First-principles data

Crystal	Space group	Case	Method	Remark	Result
Ni₂Pd₁₃	#2	(100) surface, film 9.3 angstroms in thickness	HISS	doubtful: it includes the strain energy of another functional's geometry	specific surface energy 1.50 J/m2
Al₁₂RhRu	#38	neutral rhodium vacancy, 56 atoms/cell	r²SCAN	-	mean outward displacement of first-shell atoms from the defect site -0.062 Å; largest displacement of a host atom 0.357 Å
La6Sn2NO	Fm-3m	Bi substituting for Sn, 1 in 8	LDA	-	electronic density of states near the Fermi level (within about 0.4 eV) 0.855 states/eV per atom
Ba₂MgO₆S	#225	(110) surface, film 5.5 angstroms in thickness	PET-MAD-S 1.6+D3(BJ) (machine-learned potential)	-	specific surface energy 1.45 J/m2
Ba₂LaNbO₆	#12	niobium-site tellurium, site fraction 1/4	r²SCAN+D3(BJ)-ATM	-	total spin moment per cell 1 Bohr magnetons; highest spin magnetic moment among all atomic sites 0.179 Bohr magnetons
Sn8Si7C	Cm	neutral C-on-Si antisite (site 2 of 7), 48-atom cell	PBEsol	-	mean outward displacement of first-shell atoms from the defect site -0.306 Å; largest displacement of a host atom 0.331 Å
Ag2In2SeTe3	C2	I substituting for Te (site 1 of 2), 16.7% I	TM	-	calculated widest DOS gap near the Fermi level EF 0.276 eV; calculated HOMO-LUMO gap 0.000 eV
BaAgCrTe3	P21/m	(010) surface, 8.5 Å film	vdW-DF2	-	magnetization M 0.50 μB/atom
Co₄P₄SeTe₃	#7	-	HSEsol	-	electron effective mass m* 1.04 m_0
IrAl3	P42/mnm	-	MACE-MPA-0 (machine-learned potential)	-	E_f -0.56 eV per atom
MnNiSTe	#160	neutral tellurium vacancy, 28 atoms/cell	PBEsol+DMFT	-	largest screened d-shell local moment in the paramagnetic phase 4.035 Bohr magnetons; max. d-shell μ_inst 4.134 Bohr magnetons
Ge₄SeTe₃	#6	-	PBEsol	-	volume 25.2 Å^3/atom
Ag₃Bi₄MgSr₂	#21	strontium-site calcium, site fraction 1/6	mBEEF	-	electronic density of states near the Fermi level (within about 0.4 eV) 0.157 states/eV per atom
AgAu₅Zn₄	#123	-	HSE06	-	electronic density of states near the Fermi level (within about 0.2 eV) 0.212 states/eV per atom
Cu₂GeSeTe₂	#36	neutral germanium-on-selenium antisite, 36 atoms/cell	PBEsol	doubtful: it relaxed to a cell whose proportions differ from the given one's by over 8%	electronic density of states near the Fermi level (within about 0.4 eV) 0.322 states/eV per atom
BaCa	#129	(101) surface, film 8.3 angstroms in thickness	PBEsol	-	specific surface energy 0.47 J/m2
luzonite (AsCu₃S₄)	-	arsenic-site silicon, site fraction 1/4	LDA	doubtful: it includes the strain energy of another functional's geometry	substitution energy -2.22 eV
La₂LuO₆Y	#14	neutral yttrium-on-lutetium antisite, vs. pure elements, 40 atoms/cell	r²SCAN+D3(BJ)	-	formation energy 0.11 eV
Pd₃Pt₄	#71	-	r²SCAN	-	volume 15.1 Å^3/atom
TiV5CrMo	Immm	-	LDA	-	electronic density of states near the Fermi level (within about 0.4 eV) 1.480 states/eV per atom
CuPt₂Ti	#123	-	LDA	doubtful: it includes the strain energy of another functional's geometry	E_f -0.69 eV per atom
NSc₂Sn	#194	(112̄0) surface, film 8.2 angstroms in thickness	MS0	-	work function 3.19 eV
Co₄Ti₅W	#123	-	r²SCAN+rVV10	-	electronic density of states near the Fermi level (within about 0.2 eV) 0.965 states/eV per atom
BaNb2O6	C2/m	neutral Cu interstitial, 27-atom cell	r²SCAN+D3(BJ)	-	total spin moment per cell 1 Bohr magnetons; highest spin magnetic moment among all atomic sites 0.263 Bohr magnetons
Fe9Ge	C2/m	-	MACE-MPA-0 (machine-learned potential)	without LO-TO splitting	highest Γ-point phonon frequency 266 cm^-1
Cd₂P₂Ra	#164	(112̄0) surface, film 6.6 angstroms in thickness	N12-SX	-	ionisation energy 3.86 eV
PtTe₂Ti₆	#189	neutral titanium vacancy (11-fold site), 27 atoms/cell	r²SCAN+SOC	-	electronic density of states near the Fermi level (within about 0.4 eV) 0.817 states/eV per atom
Cu₂Zn₁₀Zr	#2	-	HSE06	-	electronic density of states near the Fermi level (within about 0.4 eV) 0.238 states/eV per atom
AlRu₄Ta₂Ti	#166	(112̄0) surface, film 6.5 angstroms in thickness	r²SCAN	-	mean nearest-neighbour (NN) spacing 2.606 Å; geometric slab thickness excluding atomic radii 4.555 Å; separation of the closest pair of atoms 2.566 Å
Ag₃Au₂	#166	-	PET-MAD-S 1.6 (machine-learned potential)	-	arithmetic mean of the Voigt and Reuss shear moduli 27.47 GPa; Young's modulus (Voigt–Reuss–Hill average) 75.86 GPa; elastic stiffness coefficient c11 149.8 GPa; elastic stiffness coefficient c12 88.67 GPa; elastic stiffness coefficient c13 79.26 GPa; elastic stiffness coefficient c33 160.7 GPa
CoCuPtTi	#11	-	EAM (force field)	-	arithmetic mean of the Voigt and Reuss shear moduli 39.71 GPa; Young's modulus (Voigt–Reuss–Hill average) 110.0 GPa; frequency of the highest optical mode at Γ in the computed cell 297.1 cm^-1; νH 0.385; isotropic aggregate VP 4.340 km/s; vt (polycrystal) 1.878 km/s
AlAuLu	#157	neutral aluminum self-interstitial, 27 atoms/cell	vdW-DF	-	electronic density of states near the Fermi level (within about 0.4 eV) 0.358 states/eV per atom